Simulation summary

BaRu2O6 (P-31m) by r2SCAN → total magnetic moment per atom 0.0 Bohr magnetons per atom